At the SCAN level, MgSnO2 in P4/nmm shows a hole mass (harmonic mean over directions) of 0.702 m_e.